Computed values

* amorphous Al$_{2}$O$_{3}$ surface with OH at an areal density of 7.2 nm⁻², surface O atom (bonded to H, and to Si of the adsorbate; donating an H bond to O; 1.1 Å below the adsorbate-free surface's top heavy atom) beside reacted SiHCl3 (split into Cl2H2OSi (with OH from the slab, with no bond to the surface) and Cl (on Al)), coverage 0.90 × 10¹⁴ cm⁻²: PBEsol ΔSCF on r2SCAN+rVV10 geometries (remark: its lab check passed, but had no case like this; one small patch, and a learned potential made the glass; the surface is metastable, as it has a lower form; other products may be lower) O 1s core-electron binding energy (CEBE) from the adsorbate-free substrate's vacuum level on a scale anchored to one measured line 537.56 eV, XPS chemical shift of O 1s from the substrate component 1.52 eV
* non-crystalline InGaZnO$_{4}$ formed by cooling at 3 kelvin per picosecond, O atom (bonded to 2 In and 1 Ga; 2.49 Å from the defect) at an O vacancy holding two H (charge +2; as one H on metal and a hydroxyl; the missing O was bonded to 3 In and 1 Zn; nearest metals In at 2.1 Å, In at 2.1 Å, In at 2.6 Å, Zn at 2.7 Å and Ga at 3.2 Å): LAK on r2SCAN geometries (remark: such values missed their lab check; a learned potential made the glass) C_Q(¹⁷O) 5.23 MHz